## CuGaV2 (space group #123)
HISS results
bulk modulus: 181 GPa

## As2KPt2 (space group #139), fixed KCo2As2 cell
r2SCAN results
calculated band gap: 0.00 eV

## MgTa3B8 (space group P6/mmm)
HSE06 results
density of states within about 0.4 eV of the Fermi level: 0.206 states/eV per atom
shear modulus (Hill average): 208.6 GPa
Young's modulus (Hill average): 491.2 GPa
elastic constant C11: 623.9 GPa
elastic constant C12: 86.11 GPa
elastic constant C13: 117.5 GPa

## CdPb3S4 (space group #47)
HSE06 results
calculated band gap: 0.62 eV